Compound  Space group  Theory  Remark  Electron effective mass [m_e]
Cu4SnSiS6  Cm  DFT-PBEsol  doubtful: the gap is so narrow that the bands may be inverted  0.12